crystal  case  theory  remark  result
ionization equilibrium [Ce(C₂H₆O₇P₂)(H₂O)₆]⁺ ⇌ H⁺ + [Ce(C₂H₅O₇P₂)(H₂O)₆] in aqueous media  ligand, in any protonation state: 1-hydroxyethane-1,1-diphosphonate  ωB97M-V/C-PCM//B3LYP-D4 with no outer waters and a literature proton hydration energy  the same calculation in ωB97M-V/SMD missed its lab check  pKa at 25 °C 3.8
Langmuir–Hinshelwood reaction of H₂O* with O* giving 2 OH* on Si/Ti-terminated Ti₅Si₃(0001)  -  harmonic transition-state theory on RPBE//rev-vdW-DF2  the program warned about an electronic state; the barrier may be too low, as DFT didn't follow the whole path  log10 of the backward rate constant in s⁻¹ (300 °C, per site at unit coverages) 4.6
gaseous AlFCl2  name: dichlorofluoroaluminium  binary-encounter-Bethe (BEB) theory on Hartree-Fock orbitals with an ωB97M-V threshold  this method missed its lab check  peak total electron-impact ionization cross section 8.95 Å²
(101) surface of α-cristobalite SiO₂ with 4.9 Q³ silanols/nm²  band of the rock of CH3 bonded to N (mixed with the antisymmetric deformation of CH3 bonded to N; the highest in wavenumber of 3 such; 3 modes per cell) at the reacting site after the step Ge-O-H* + Hf(NMe2)4 → Ge-O-Hf(NMe2)3* + HNMe2 (earlier: GeCl4 binds at O-H and loses Cl as HCl, then H2O replaces the grafted group's Cl with OH, releasing HCl (three times)), simulation cell of 1.6 nm²  GGA-PBEsol  not checked against measurements; the product may have lower forms; rough, from few k-points  infrared intensity (per cell, summed over both in-plane directions) 130 km/mol
amorphous In-Zn-O with In:Zn = 5:1  O atom (neighbours In at 2.06 Å (which has 5 O), Zn at 2.10 Å (4 O), Zn at 2.15 Å (5 O), In at 2.29 Å (5 O); 2.8 Å from the defect) at an O vacancy (charge +2; the missing O was bonded to 2 In and 1 Zn; nearest metals Zn at 2.3 Å, In at 2.5 Å, In at 2.9 Å, Zn at 3.2 Å and In at 3.2 Å)  LAK with a full core hole on r2SCAN geometries  such values missed their lab check; a learned potential made the glass  shift of the onset of the O K-edge absorption (relative to the same atom without the defect) -0.15 eV; shift of the centroid of the O K-edge absorption (relative to the same atom without the defect) 0.00 eV
the reaction SiH3CH3* → CH3* + SiH3* on Si-terminated Mo3Si(110) precovered with 3.0 CO per nm²  1.35 nm² cell  optB88-vdW//rev-vdW-DF2  the same calculation in rev-vdW-DF2 missed its lab check on clean surfaces' barriers  activation barrier from the adsorbed reactant 0.95 eV; reverse activation barrier from the separately adsorbed products 0.81 eV; energy of the transition state relative to the gas-phase reactant -0.33 eV; energy of the transition state less that on the clean surface, both relative to the gas 0.00 eV
pristine (0001) facet of β-phase Si₃N₄  Si atom (in C5H16NSi2; bonded to N and 2 C, and to N of the surface) of reacted SiMe3(NHSiMe3) (split into C5H16NSi2 (on N and Si) and CH3 (on Si)), areal coverage of 0.67 per square nanometer  r2SCAN on r2SCAN+rVV10 geometries  the surface is metastable, as it has a lower form; other products may be lower  Bader charge of Si (ground state) 2.90 e; Bader charge of Si (with the core hole, counting its charge) 2.33 e; adsorbate's gain of Bader electrons with the core hole (which overstates the charge transfer) 0.37
Si  defect pair of an interstitial Ni atom and a substitutional Zn impurity (Niᵢ–Zn_Si), charge -1, spin 1/2, about Cs symmetry, nucleus: Si with 4 Si at 2.36 Å, 5.88 Å from the atom with the most spin, mean of 2 alike  PBEsol on HSE06 geometries  the isotropic part lacks core polarization  isotropic ²⁹Si hyperfine coupling a -16.2 MHz; axial ²⁹Si hyperfine coupling b (A∥ = a + 2b) -2.41 MHz